Calculated properties

compound & case & method & remark & C_Q (e²qQ/h) of ¹⁷O [MHz] \\
\hline
a-InGaZnO4 (cooling rate 3 K/ps) & O atom (bonded to 1 In, 1 Ga and 2 Zn; to 1 In, 1 Ga and 1 Zn without the defect; 3.80 Å from the defect) at an O vacancy (charge 0; the missing O was bonded to 1 In and 2 Ga; nearest metals Ga at 1.7 Å, In at 1.9 Å, Ga at 2.4 Å, In at 3.3 Å and Ga at 3.4 Å) & LAK on r²SCAN geometries & such values missed their lab check; a learned potential made the glass & -2.07 \\